First-principles data

K2Na3TlCl6 (space group C2/m) / r²SCAN+rVV10 / hole eff. mass (12° from c) 0.84 m0 / valence-band hole effective mass at an angle of 12° to the reciprocal axis a* 2.4 m0 / b-axis hole effective mass 5.9 m0
In3O3N (space group R-3m) / r2SCAN meta-GGA / valence-band separation E_v1 − E_v2 0.00 eV